Computed values

As measured, Ba2SnO4 (I4/mmm) has a density of 6.4 g/cm³ (nanostructure, experimental, nanocrystalline powder, hydrostatic in toluene). According to hybrid DFT (HSE06), Ruddlesden-Popper Ba2SnO4 (I4/mmm) has a theoretical direct band gap of 4.81 eV, a theoretical energy gap including spin-orbit interaction of 4.45 eV, a mass density of 6.64 g/cm3 and an E_hull (compound itself excluded from the hull) of -31 meV/atom.
At the DFT (r2SCAN) level, Hf₆Pd₇Al₁₆ (Fm-3m) shows a mass density of 8.00 g/cm3, an E_hull (compound itself excluded from the hull) of -28 meV/atom, an energy of cohesion of 5.04 eV atom⁻¹ and a DOS(EF) of 0.22 per eV per atom.
According to DFT (r2SCAN), BiScO₄ (P2/c) has a mass density of 6.97 g/cm3, an E_hull (compound itself excluded from the hull) of 23 meV/atom and an energy of cohesion of 5.08 eV atom⁻¹.
According to the study of adsorption in HSE06 (starting from r2SCAN's structures), a (100)-oriented BaSr(O₂)₂ surface (C2/m) has an adsorption energy E_ads of F at the HSE06 level of 0.65 eV.
According to DFT (r2SCAN), a (110)-oriented full-Heusler Ru₂TiSi surface has a r2SCAN-calculated hydrogen adsorption energy ΔE_H of -0.84 eV, an energy of adsorption of OH (r²SCAN meta-GGA) of -1.191 eV and an E_ads(H) − E_ads(OH) (r²SCAN) of 0.35 eV.
According to DFT (r2SCAN), HfZn₃ (P6₃/mmc) has a total magnetic moment per atom of 0.0 μ_B/atom.
According to DFT (r2SCAN), Sc3Se3S (I4132) has a K0 of 63 GPa.
At the r2SCAN+U ΔSCF, scaled to measurement level, Gd₄O₄(BO₃)Cl (P2₁/c) shows an estimated energy of the first Ce³⁺ 4f–5d absorption band of 3.09 eV.
At the r2SCAN-L level, Zr₃N (R-3c) shows a mass density of 6.55 g/cm3 and a DOS(EF) of 0.84 per eV per atom.
At the DFT (r2SCAN) level, a (02-21)-oriented Ba₄IrO₆ surface (R-3c) shows an E_surf of 0.8 J/m^2.
At the r2SCAN+rVV10 level, Ti₄N (Cmmm) shows a total magnetic moment per atom of 0.0 μ_B/atom.
At the the study of a defect (r2SCAN, against HSE06's band edges) level, interstitial Fe in Ca6Ge2O (P21/c) shows a formation energy of the defect with the Fermi level at mid-gap, under growth conditions that favour it of 2.10 eV and an interstitial formation energy at mid-gap (elemental reference) of 2.10 eV.
At the r2SCAN+rVV10 level, NaCrSe₂ (R-3m) (face: (0 0 1), rich: Se) shows a surface formation energy of the most stable termination of the (001) facet at the upper limit of the selenium chemical potential of 0.59 J/m^2 and a work function Φ of the lowest-energy (001) surface termination at the Se-rich limit of 6.17 eV.
According to DFT (r2SCAN), a (102)-oriented Mg₁₆ZrSn₈Ge₇P₃₂ surface (I-4) has an E_surf of 0.8 J/m^2.
At the HSE06+D3 level, a neutral vacancy on the Se sublattice in Pb₃Bi₂Se₆ (R-3m) (Se-rich conditions) shows an E_form of 2.2 eV.
At the r2SCAN+rVV10 level, a (010)-oriented BeGeAsP surface (Cc) shows an electron affinity Eea calculated with a semilocal XC functional of 4.37 eV and a VBM depth below vacuum (semi-local functional) of 5.30 eV.
According to DFT (r2SCAN), Mg₂Co₅B₄ (Fmmm) (remark: the magnetic order is undecided) has a maximum on-site magnetic moment of 0.56 μ_B, a net magnetization of 0.09 T, a modulus of the electron spin polarization P(EF) of 56 % and an E(lowest non-FM order) − E(FM) of 0.0 meV per magnetic atom.
According to hybrid DFT (HSE06), ScNbNi₂Sn₂ (R3m) has a theoretical direct band gap of 1.36 eV.
At the DFT (r2SCAN) level, Sr₂CuFeO₃S (P4/nmm) shows a K0 of 101 GPa.
At the DFT (r2SCAN) level, WBe8Sn3Si4P16 (I-4) (remark: the magnetic order is undecided) shows a total magnetic moment per atom of 0.1 μ_B/atom.
At the DFT (r2SCAN) level, ScNiCu (Imma) shows a shear modulus of 61 GPa and a Young's modulus of elasticity of 160 GPa.
At the hybrid DFT (HSE06) level, Mg2V2O7 (C2/c) shows a theoretical bandgap of 4.8 eV.
According to r2SCAN+rVV10, Sc₉Te₂ (Cmc2₁) has a maximum on-site magnetic moment of 0.20 μ_B, a net magnetization of 0.00 T and a modulus of the electron spin polarization P(EF) of 1 %.
According to hybrid DFT (HSE06), Zn₂SnGeSb₄ (I-4) has a ΔEf of -0.1 eV atom⁻¹.